Simulation summary

According to r²SCAN+rVV10, the band of the bend of CH bonded to two C and Hf (mixed with the C-C stretch of CH bonded to two C and Hf; the 3rd highest in wavenumber of 6 such; 4 modes per cell) at the reacting site after the step O-H* + HfCp2Me2 → O-Hf(C5H5)2Me* + CH4 on α-cristobalite SiO$_{2}$(101) surface with 4.9 single silanol groups per nm² (1.6 nm² surface cell) (remark: such values missed their lab check in r2SCAN+rVV10; the product may have lower forms) has a harmonic band position averaged over modes with intensities as weights of 1085 cm⁻¹ and a harmonic wavenumber with deuterium substituted for hydrogen of 826 cm⁻¹.